Simulation summary

- FSG dielectric (SiOF) with [F] = 7 at.% (Si36F8O68), reaction Si-F + HBr → Si-Br + HF of one molecule with one Si-F bond, at one 1.59 Å Si–F bond selected for a low transition-state energy, attacked Si coordinated by 1 F and 3 O, leaving F by 1 Si: PBE0-D3(BJ) on r2SCAN+rVV10 geometries (remark: the same calculation in r2SCAN+rVV10 missed its lab check on reaction energies; the glass is a bond-switching model) reaction energy (from the free gas and the empty glass, with the by-product removed to the gas, negative if favourable) 0.42 eV
- HNMe2 adsorbed on Ru(0001), with a full layer of H in fcc hollows, associative (non-dissociative) adsorption at 0.99 nm⁻²: r2SCAN+rVV10 deformation energy of the surface 0.15 eV, deformation energy of the adsorbate 0.02 eV, interaction energy of the deformed adsorbate and surface -0.84 eV, nonlocal dispersion term of the adsorption energy -0.36 eV